DFT results

* CaI2 (space group P-3m1): AM05 (remark: it relaxed far from the starting structure) volume 63.8 Å³/atom
* Magnéli phase Ti₄O₇: rev-vdW-DF2 formation energy -3.17 eV/atom [experimental value: formation enthalpy -3389.6 kJ/mol (298 K)]